1. electron-impact ion-pair formation from gas-phase Ir(SiH3)(CO)3 producing Ir(CO)3⁻ and SiH3⁺: ωB97M-V//ωB97X-D3(BJ) (remark: not checked against measurements) 0 K thermochemical limit for the reaction 8.78 eV
2. gas-phase dissociative ionization e⁻ + FeCp(CO)2 → FeCp(CO) + CO⁺ + 2 e⁻: ωB97M-V//ωB97X-D3(BJ) (remark: not checked against measurements) 0 K thermochemical limit for the reaction 15.38 eV
3. the gas-phase ion-pair formation e⁻ + CaBr → Ca⁺ + Br⁻ + e⁻: B2GP-PLYP-D3(BJ)//ωB97X-D3(BJ) (remark: not checked against measurements) 0 K thermochemical limit for the reaction 6.34 eV
4. the gas-phase dissociative ionization e⁻ + IrCp(C2Me2)(CO) → Ir(C2Me2)(CO) + Cp⁺ + 2 e⁻, C2Me2: 2-butyne: ωB97M-V//ωB97X-D3(BJ) (remark: not checked against measurements) 0 K thermochemical limit for the reaction 12.12 eV
5. gas-phase dissociative ionization e⁻ + Nb(NtBu)(OH)2 → Nb(OH)2⁺ + NtBu + 2 e⁻: B2GP-PLYP-D3(BJ)//ωB97X-D3(BJ) (remark: not checked against measurements) 0 K thermochemical limit for the reaction 12.49 eV
6. the gas-phase dissociative electron attachment e⁻ + SiCl(OH)3 → Si(OH)3⁻ + Cl: PBE0-D3(BJ)//ωB97X-D3(BJ) (remark: not checked against measurements) 0 K thermochemical limit for the reaction 3.77 eV
7. gas-phase dissociative electron attachment e⁻ + MoCp(OH) → Mo(OH) + Cp⁻: B2GP-PLYP-D3(BJ)//ωB97X-D3(BJ) (remark: not checked against measurements) 0 K thermochemical limit for the reaction 2.52 eV
8. the gas-phase dissociative electron attachment e⁻ + WCl5(NH2) → WCl5 + NH2⁻: ωB97M-V//ωB97X-D3(BJ) (remark: not checked against measurements) 0 K thermochemical limit for the reaction 1.42 eV
9. gas-phase ion-pair formation e⁻ + SnEtCl → SnEt⁺ + Cl⁻ + e⁻: B2GP-PLYP-D3(BJ)//ωB97X-D3(BJ) (remark: not checked against measurements) 0 K thermochemical limit for the reaction 7.12 eV
10. dissociative electron ionisation of an isolated CBr2I molecule into CBr2⁺, atomic iodine and 2 outgoing electrons: B2GP-PLYP-D3(BJ)//ωB97X-D3(BJ) (remark: not checked against measurements) 0 K thermochemical limit for the reaction 10.47 eV
11. gas-phase dissociative electron attachment e⁻ + PtMe2(cod) → PtMe(cod)⁻ (rearranged) + CH3, cod: 1,5-cyclooctadiene: ωB97M-V//ωB97X-D3(BJ) (remark: not checked against measurements) 0 K thermochemical limit for the reaction 1.87 eV
12. gas-phase ion-pair formation e⁻ + GeMe3(OMe) → GeMe3⁺ + OCH3⁻ + e⁻: r2SCAN-D4//ωB97X-D3(BJ) (remark: not checked against measurements) 0 K thermochemical limit for the reaction 8.72 eV